Simulation summary

formula & space group & functional & result \\
\hline
ordered Ta$_{0.5}$Nb$_{0.5}$Rh$_3$Co$_3$Al & No. 44 & r2SCAN & ρ 10.51 g/cm³; average nearest-neighbor distance 2.555 Å; length of lattice vector a 5.326 Å; length of lattice vector b 8.400 Å; lattice constant c 9.176 Å; avg. distance from Ta to its 12 NNs 2.643 Å \\
Cu$_3$VSTe$_3$ & No. 160 & HSE06 & ρ 5.451 g/cm³; average nearest-neighbor distance 2.355 Å; length of lattice vector a 8.112 Å; lattice constant c 10.53 Å; avg. distance from Te to its 4 NNs 2.570 Å \\
ordered Cd$_{0.75}$Mg$_{0.125}$Zn$_{0.125}$S$_{0.75}$Se$_{0.25}$ & No. 42 & HSE06 & ρ 4.590 g/cm³; average nearest-neighbor distance 2.504 Å; length of lattice vector a 8.288 Å; length of lattice vector b 8.288 Å; lattice constant c 23.48 Å; avg. distance from Zn to its 4 NNs 2.383 Å \\
ZrCo5NiSi6 & Cmm2 & PBEsol & ρ 6.661 g/cm³; average nearest-neighbor distance 2.351 Å; length of lattice vector a 4.866 Å; length of lattice vector b 8.370 Å; lattice constant c 7.505 Å; avg. distance from Co to its 10 NNs 2.409 Å \\
W$_2$CoRuCu$_3$Ni & No. 12 & r2SCAN & ρ 12.71 g/cm³; average nearest-neighbor distance 2.554 Å; length of lattice vector a 7.374 Å; length of lattice vector b 7.068 Å; lattice constant c 5.358 Å; lattice parameter β (conventional cell) 133.4 ° \\
InScAl2O6 & Cm & r2SCAN & ρ 5.150 g/cm³; average nearest-neighbor distance 1.922 Å; length of lattice vector a 12.38 Å; length of lattice vector b 3.019 Å; lattice constant c 6.037 Å; lattice parameter β (conventional cell) 117.7 ° \\
Ba$_3$Nb$_2$SnO$_9$ & No. 164 & r2SCAN & ρ 6.824 g/cm³; average nearest-neighbor distance 2.220 Å; length of lattice vector a 5.826 Å; lattice constant c 7.123 Å; avg. distance from Sn to its 6 NNs 2.071 Å; avg. distance from Nb to its 6 NNs 2.053 Å \\
HfZrTiS3Se3 & Cm & HSE06+D3 & ρ 5.179 g/cm³; average nearest-neighbor distance 2.517 Å; length of lattice vector a 18.80 Å; length of lattice vector b 3.624 Å; lattice constant c 6.122 Å; lattice parameter β (conventional cell) 90.13 ° \\
Sr$_3$Mg$_3$CdLa & No. 107 & r2SCAN & ρ 3.534 g/cm³; average nearest-neighbor distance 3.508 Å; length of lattice vector a 5.796 Å; lattice constant c 32.84 Å; avg. distance from Mg to its 8 NNs 3.562 Å; avg. distance from Cd to its 8 NNs 3.528 Å \\
ordered Mg$_{0.125}$Cd$_{0.125}$Hg$_{0.5}$Zn$_{0.25}$Te & No. 8 & r2SCAN & ρ 6.470 g/cm³; average nearest-neighbor distance 2.767 Å; length of lattice vector a 31.02 Å; length of lattice vector b 4.553 Å; lattice constant c 7.854 Å; lattice parameter β (conventional cell) 104.7 ° \\
Sb4As2TeS3 & Cm & r2SCAN+D3(BJ) & ρ 5.489 g/cm³; average nearest-neighbor distance 2.514 Å; length of lattice vector a 11.06 Å; length of lattice vector b 4.014 Å; lattice constant c 12.79 Å; lattice parameter β (conventional cell) 113.4 ° \\
Ru$_8$CoRhNi$_6$ & No. 8 & r2SCAN & ρ 11.08 g/cm³; average nearest-neighbor distance 2.543 Å; length of lattice vector a 5.274 Å; length of lattice vector b 16.43 Å; lattice constant c 5.273 Å; lattice parameter β (conventional cell) 119.8 ° \\
SrAuZn & No. 62 & r2SCAN & ρ 8.190 g/cm³; average nearest-neighbor distance 2.870 Å; length of lattice vector a 7.716 Å; length of lattice vector b 4.657 Å; lattice constant c 7.897 Å; avg. distance from Au to its 4 NNs 2.772 Å \\
Ag2In2SO3 & Pm & PBEsol & ρ 6.995 g/cm³; average nearest-neighbor distance 2.194 Å; length of lattice vector a 5.820 Å; length of lattice vector b 3.414 Å; lattice constant c 6.673 Å; lattice parameter β (conventional cell) 109.8 ° \\
Be$_3$HgSe$_4$ & No. 215 & r2SCAN & ρ 5.643 g/cm³; average nearest-neighbor distance 2.322 Å; length of lattice vector a 5.428 Å; avg. distance from Hg to its 4 NNs 2.573 Å; avg. distance from Be to its 4 NNs 2.286 Å \\
Rb$_2$ZrSb$_2$ & No. 72 & HSE06 & ρ 3.812 g/cm³; average nearest-neighbor distance 3.186 Å; length of lattice vector a 8.055 Å; length of lattice vector b 15.01 Å; lattice constant c 7.286 Å; avg. distance from Zr to its 4 NNs 2.815 Å \\
Mo2As3 & P-6m2 & r2SCAN & ρ 7.766 g/cm³; average nearest-neighbor distance 2.486 Å; avg. distance from As to its 4 NNs 2.511 Å \\
AgInTeS & No. 24 & r2SCAN & ρ 5.487 g/cm³; average nearest-neighbor distance 2.600 Å; length of lattice vector a 6.082 Å; length of lattice vector b 6.323 Å; lattice constant c 12.03 Å; avg. distance from Te to its 4 NNs 2.794 Å \\
Zn2Al2InMnS8 & C2/m & r2SCAN & ρ 3.827 g/cm³; average nearest-neighbor distance 2.378 Å; length of lattice vector a 12.52 Å; length of lattice vector b 7.140 Å; lattice constant c 7.172 Å; lattice parameter β (conventional cell) 124.2 ° \\
Ba2TeSeS2 & Pm & r2SCAN+D3(BJ) & ρ 4.739 g/cm³; average nearest-neighbor distance 2.659 Å; mean shortest distance from Se to any other atom 2.275 Å; mean shortest distance from Te to any other atom 2.487 Å \\
Cr$_3$W$_3$Pt$_2$ & No. 155 & PBEsol & ρ 16.28 g/cm³; average nearest-neighbor distance 2.462 Å; length of lattice vector a 6.803 Å; lattice constant c 8.383 Å; avg. distance from Cr to its 14 NNs 2.794 Å; avg. distance from W to its 14 NNs 2.808 Å \\
ordered SiTe$_{1.5}$S$_{0.5}$ & No. 1 & r2SCAN+D3(BJ) & ρ 3.948 g/cm³; average nearest-neighbor distance 2.334 Å; avg. distance from S to its 2 NNs 2.152 Å; avg. distance from Te to its 2 NNs 2.516 Å \\
Co4Al3Ga5 & P-43m & r2SCAN & ρ 6.300 g/cm³; average nearest-neighbor distance 2.420 Å; length of lattice vector a 5.597 Å; avg. distance from Al to its 4 NNs 2.427 Å; avg. distance from Ga to its 4 NNs 2.422 Å \\
Sr2Ca2FePtO8 & Amm2 & r2SCAN & ρ 5.770 g/cm³; average nearest-neighbor distance 2.057 Å; length of lattice vector a 5.487 Å; length of lattice vector b 5.480 Å; lattice constant c 12.14 Å; avg. distance from Sr to its 9 NNs 2.652 Å \\
InGaS2 & I4/mcm & r2SCAN & ρ 4.399 g/cm³; average nearest-neighbor distance 2.487 Å; length of lattice vector a 7.851 Å; lattice constant c 6.090 Å; avg. distance from S to its 2 NNs 2.301 Å \\
La$_6$In$_2$CN & No. 225 & PBEsol & ρ 6.731 g/cm³; average nearest-neighbor distance 2.767 Å; length of lattice vector a 10.24 Å; avg. distance from N to its 6 NNs 2.550 Å; avg. distance from C to its 6 NNs 2.571 Å \\
ordered Mg$_{0.5}$Cd$_{0.5}$ZnSiO$_4$ & No. 6 & PBEsol & ρ 5.634 g/cm³; average nearest-neighbor distance 1.878 Å; length of lattice vector a 5.061 Å; length of lattice vector b 2.820 Å; lattice constant c 9.329 Å; lattice parameter β (conventional cell) 91.21 ° \\
ordered Au$_4$Cu$_3$In$_{0.5}$Ga$_{0.5}$ & No. 65 & r2SCAN & ρ 14.46 g/cm³; average nearest-neighbor distance 2.698 Å; length of lattice vector a 6.979 Å; length of lattice vector b 12.23 Å; lattice constant c 5.767 Å \\
Ba3Hf3As2P4 & P-1 & r2SCAN & ρ 6.694 g/cm³; average nearest-neighbor distance 2.806 Å; length of lattice vector a 6.932 Å; length of lattice vector b 6.936 Å; lattice constant c 7.631 Å; avg. distance from As to its 3 NNs 2.770 Å \\
monoclinic Bi$_4$AlGa$_3$O$_{12}$ & P2 & r2SCAN & ρ 7.593 g/cm³; average nearest-neighbor distance 1.901 Å; length of lattice vector a 5.128 Å; length of lattice vector b 9.951 Å; lattice constant c 5.417 Å; lattice parameter β (conventional cell) 90.36 ° \\
SnIr$_2$O$_6$ & No. 12 & r2SCAN+D3(BJ) & ρ 9.058 g/cm³; average nearest-neighbor distance 2.024 Å; length of lattice vector a 12.32 Å; length of lattice vector b 3.174 Å; lattice constant c 5.619 Å; lattice parameter β (conventional cell) 91.56 ° \\
Zr3Rh2PdAlIn2 & Amm2 & r2SCAN & ρ 8.401 g/cm³; average nearest-neighbor distance 2.672 Å; length of lattice vector a 3.434 Å; length of lattice vector b 13.07 Å; lattice constant c 7.421 Å; avg. distance from Al to its 4 NNs 2.587 Å \\